DFT results

Task: estimate the r2SCAN result for MnGaAl<sub>3</sub> (Imma).
Answer: crystallographic density D<sub>x</sub> 4.33 g/cc, formation energy ΔE<sub>cp</sub> relative to the most competing phases 99 meV/atom, E<sub>coh</sub> 3.45 eV atom⁻¹ and Fermi-level density of states 0.30 per eV per atom

Task: estimate the r2SCAN result for Er<sub>6</sub>Mg<sub>23</sub> (Fm-3m).
Answer: crystallographic density D<sub>x</sub> 3.69 g/cc, formation energy ΔE<sub>cp</sub> relative to the most competing phases 13 meV/atom and Fermi-level density of states 0.57 per eV per atom

Q: What does r2SCAN+rVV10 give for AlV<sub>2</sub>Se<sub>4</sub> (P-1)?
A: The crystallographic density D<sub>x</sub> is 5.37 g/cc, the formation energy ΔE<sub>cp</sub> relative to the most competing phases is 23 meV/atom and the E<sub>coh</sub> is 4.50 eV atom⁻¹.

Q: What does r2SCAN+rVV10 give for BaSc<sub>4</sub>Nb<sub>2</sub>Te<sub>4</sub> (P4/mmm)?
A: The crystallographic density D<sub>x</sub> is 5.58 g/cc, the formation energy ΔE<sub>cp</sub> relative to the most competing phases is 189 meV/atom, the E<sub>coh</sub> is 4.80 eV atom⁻¹ and the Fermi-level density of states is 0.46 per eV per atom.

When Zn (P63/mmc) is measured, the cohesive energy is 31.2 kcal/mol (298 K). When Zn (hcp, P63/mmc) is measured, the density is 7100 kg/m³ (293 K).
Q: What does r2SCAN+rVV10 give for Zn (R-3m)?
A: The crystallographic density D<sub>x</sub> is 7.62 g/cc, the formation energy ΔE<sub>cp</sub> relative to the most competing phases is 8 meV/atom, the E<sub>coh</sub> is 1.68 eV atom⁻¹ and the Fermi-level density of states is 0.19 per eV per atom.

Q: What does r2SCANh give for NaCa<sub>7</sub>W<sub>8</sub>O<sub>31</sub>F (P1)?
A: The crystallographic density D<sub>x</sub> is 6.12 g/cc.

Q: What does r2SCAN+rVV10 give for TlGeTeO6 (P312)?
A: The crystallographic density D<sub>x</sub> is 6.82 g/cc, the formation energy ΔE<sub>cp</sub> relative to the most competing phases is 14 meV/atom and the E<sub>coh</sub> is 4.22 eV atom⁻¹.

Q: What does r2SCAN+rVV10 give for Ir<sub>2</sub>GaAs (Pmn2<sub>1</sub>)?
A: The crystallographic density D<sub>x</sub> is 14.19 g/cc, the formation energy ΔE<sub>cp</sub> relative to the most competing phases is 131 meV/atom, the E<sub>coh</sub> is 5.62 eV atom⁻¹ and the Fermi-level density of states is 0.61 per eV per atom.

Q: What does r2SCAN give for Hf<sub>2</sub>ON<sub>2</sub> (P1)?
A: The crystallographic density D<sub>x</sub> is 10.49 g/cc, the formation energy ΔE<sub>cp</sub> relative to the most competing phases is -3 meV/atom and the E<sub>coh</sub> is 7.50 eV atom⁻¹.

In experiments on Mg3V2O8 (Cmce), the density is 3.473 g/cm³ (orthorhombic, calculated from unit cell, X-ray).
Task: estimate the r2SCAN+U result for Mg3V2O8 (Cmce).
Answer: crystallographic density D<sub>x</sub> 3.51 g/cc and formation energy ΔE<sub>cp</sub> relative to the most competing phases -28 meV/atom

Task: estimate the r2SCAN result for CdRhO<sub>3</sub> (R-3).
Answer: crystallographic density D<sub>x</sub> 7.23 g/cc, formation energy ΔE<sub>cp</sub> relative to the most competing phases 73 meV/atom, E<sub>coh</sub> 4.01 eV atom⁻¹ and Fermi-level density of states 0.38 per eV per atom

As measured, Sc2Te3 (hexagonal) has a density of 5.29 g/cm³ (298 K). As measured, Sc2Te3 (phase not stated) has a cohesive energy of 4.38 eV per atom (heats of formation).
Q: What does r2SCAN+rVV10 give for Sc2Te3 (P2/m) (no spin)?
A: The crystallographic density D<sub>x</sub> is 5.25 g/cc and the E<sub>coh</sub> is 4.60 eV atom⁻¹.

Task: estimate the r2SCAN result for Ni<sub>9</sub>ZnGa<sub>2</sub> (P4/mmm).
Answer: crystallographic density D<sub>x</sub> 9.17 g/cc, formation energy ΔE<sub>cp</sub> relative to the most competing phases 9 meV/atom, E<sub>coh</sub> 4.30 eV atom⁻¹ and Fermi-level density of states 0.55 per eV per atom

Task: estimate the r2SCAN+rVV10 result for Al<sub>3</sub>SbTe<sub>3</sub> (P2<sub>1</sub>).
Answer: crystallographic density D<sub>x</sub> 4.46 g/cc, formation energy ΔE<sub>cp</sub> relative to the most competing phases 24 meV/atom and E<sub>coh</sub> 3.48 eV atom⁻¹

Task: estimate the r2SCAN+rVV10 result for (H<sub>3</sub>O)<sub>3</sub>(NO<sub>2</sub>)(NO<sub>3</sub>)<sub>4</sub> (P6<sub>3</sub>).
Answer: crystallographic density D<sub>x</sub> 1.88 g/cc, formation energy ΔE<sub>cp</sub> relative to the most competing phases 26 meV/atom and E<sub>coh</sub> 3.62 eV atom⁻¹

Q: What does PBEsol give for Sr2CoRuO6 (P4/mbm)?
A: The crystallographic density D<sub>x</sub> is 6.27 g/cc and the Fermi-level density of states is 0.33 per eV per atom.

When V2O5(H2O)3 (navajoite) is measured, the density is 2.56 g/cm³.
Q: What does r2SCAN+rVV10 give for V<sub>2</sub>O<sub>5</sub>·3H<sub>2</sub>O (C2)?
A: The crystallographic density D<sub>x</sub> is 2.37 g/cc, the formation energy ΔE<sub>cp</sub> relative to the most competing phases is 24 meV/atom and the E<sub>coh</sub> is 4.59 eV atom⁻¹.

Q: What does r2SCAN give for Li<sub>2</sub>BaRuSi (P4/nmm)?
A: The crystallographic density D<sub>x</sub> is 3.74 g/cc, the formation energy ΔE<sub>cp</sub> relative to the most competing phases is 50 meV/atom, the E<sub>coh</sub> is 3.56 eV atom⁻¹ and the Fermi-level density of states is 0.67 per eV per atom.

Task: estimate the r2SCAN result for HoIr (Pm-3m).
Answer: crystallographic density D<sub>x</sub> 15.27 g/cc, formation energy ΔE<sub>cp</sub> relative to the most competing phases -22 meV/atom and Fermi-level density of states 0.27 per eV per atom

Task: estimate the r2SCAN+rVV10 result for Li2VF6 (P2/m).
Answer: crystallographic density D<sub>x</sub> 3.12 g/cc and E<sub>coh</sub> 4.69 eV atom⁻¹

Task: estimate the r2SCAN result for Zr<sub>5</sub>ZnSn<sub>3</sub> (Pnma).
Answer: crystallographic density D<sub>x</sub> 7.34 g/cc, formation energy ΔE<sub>cp</sub> relative to the most competing phases 110 meV/atom, E<sub>coh</sub> 4.95 eV atom⁻¹ and Fermi-level density of states 0.70 per eV per atom

Q: What does rev-vdW-DF2 give for CuGa<sub>2</sub>Al(NH<sub>3</sub>)Se<sub>5</sub> (Pmn2<sub>1</sub>)?
A: The crystallographic density D<sub>x</sub> is 4.33 g/cc and the formation energy ΔE<sub>cp</sub> relative to the most competing phases is 15 meV/atom.

As measured, ZrS2 (P-3m1) has a density of 3.87 g/cm³ (C6 (CdI2 type), 298 K) and a cohesive energy of 5.98 eV per atom (heats of formation).
Q: What does r2SCAN give for 1T-ZrS<sub>2</sub>?
A: The crystallographic density D<sub>x</sub> is 3.58 g/cc and the E<sub>coh</sub> is 5.66 eV atom⁻¹.

Q: What does r2SCAN+rVV10 give for HgAu2SiTe4 (P-4)?
A: The crystallographic density D<sub>x</sub> is 7.72 g/cc, the formation energy ΔE<sub>cp</sub> relative to the most competing phases is 75 meV/atom and the E<sub>coh</sub> is 2.93 eV atom⁻¹.